First-principles data

## amorphous InGaZnO₄ (a-InGaZnO₄), Ga atom (bonded to 4 O at 1.82 to 1.86 Å), quenched sample no. 4, free of defects
r2SCAN with semicore states results
remark: such values missed their lab check; a learned potential made the glass
gallium-71 quadrupolar coupling C_Q: -13.1 MHz